DFT results

Calculations on BaGeSi₃O₉ [P6̄c2] with r2SCAN meta-GGA yield an average Bader volume of Ba of 25.6 Å^3, an average Bader volume of Ge of 5.7 Å^3, an average Bader volume of Si of 2.8 Å^3 and an average Bader volume of O of 15.4 Å^3.
Calculations on Ti₅Ta₂FeCo₂ [P4/mbm] with r2SCAN meta-GGA yield an average Bader volume of Ti of 10.7 Å^3, an average Bader volume of Ta of 21.4 Å^3, an average Bader volume of Fe of 19.2 Å^3 and an average Bader volume of Co of 17.5 Å^3.
Calculations on Ba2BiCl [R-3m] with r2SCAN+rVV10 yield an average Bader volume of Ba of 31.2 Å^3, an average Bader volume of Bi of 59.8 Å^3 and an average Bader volume of Cl of 35.9 Å^3.
With r2SCAN meta-GGA, we obtain for CaHfTi₂O₇ [P1̄] an average Bader volume of Ca of 11.3 Å^3, an average Bader volume of Hf of 10.0 Å^3, an average Bader volume of Ti of 7.0 Å^3 and an average Bader volume of O of 13.0 Å^3.
With r2SCAN meta-GGA, we obtain for Ba₆Au₅Ge [Cmmm] an average Bader volume of Ba of 27.6 Å^3, an average Bader volume of Au of 36.3 Å^3 and an average Bader volume of Ge of 37.9 Å^3.
With r2SCAN+U, we obtain for MnPaGe₂O₈ [I4̄m2] an average Bader volume of Mn of 8.6 Å^3, an average Bader volume of Pa of 14.2 Å^3, an average Bader volume of Ge of 8.0 Å^3 and an average Bader volume of O of 13.5 Å^3.
With r2SCAN meta-GGA, we obtain for FeNi5Pd12 [Cmmm] an average Bader volume of Fe of 10.1 Å^3, an average Bader volume of Ni of 10.7 Å^3 and an average Bader volume of Pd of 15.3 Å^3.
Calculations on DyAsSe [Pnma] with r2SCAN meta-GGA yield an average Bader volume of Dy of 15.8 Å^3, an average Bader volume of As of 23.2 Å^3 and an average Bader volume of Se of 27.7 Å^3.